Simulation summary

## GeSe$_2$ in the amorphous state, reaction Ge-Se + H2S → Ge-SH + H-Se of one molecule with one Ge-Se bond, pre-reaction complex at one 2.4 Å bond chosen for a low-energy transition state, attacked Ge bonded to 4 Se, leaving Se bonded to 2 Ge, Ge–Se–Ge angle 81°
r2SCAN+rVV10 results
remark: a learned potential made the glass
Bader charge of the attacked Ge: 0.99 e
Bader charge of the leaving Se: -0.51 e
Bader charge of the molecule's S: 0.04 e
Bader charge of the transferred H: 0.00 e